Simulation summary

r2SCAN molecular dynamics gives one impact of a neutral 15 eV Ar atom on Mo(110) covered by a half-monolayer O adlayer in threefold hollows, (2×1) periodicity (normal incidence, aimed 0.1 Å from the middle of the widest gap between the top atoms, path passing 1.57 Å from Mo 0.1 Å below the top and 1.60 Å from Mo 0.1 Å below the top, slab at 0 K) (remark: one trajectory, not a mean) a kinetic energy of the atoms that stay (at the run's end, after 201 fs) of 6.89 eV, a gain in potential energy (at the run's end, after 201 fs) of 3.86 eV and an energy carried off by the damping that stands for the surrounding solid (at the run's end, after 201 fs) of 0.77 eV.